Crystal	Space group	Method	Remark	Result
CaCo2As2	I4/mmm	HSE03	-	volume per atom 16 Å³ per atom
Ru2Co3Si10	R-3m	LDA	doubtful: it includes the strain energy of another functional's geometry	E$_{form}$ -0.5 eV per atom
C$_{16}$H$_{16}$N$_{2}$Se$_{4}$	P$\bar{1}$	rVV10	-	electron effective mass 2.30 m_e
SnInTa$_{6}$	Pm$\bar{3}$	SevenNet-l3i5 (machine-learned potential)	-	compression modulus 174 GPa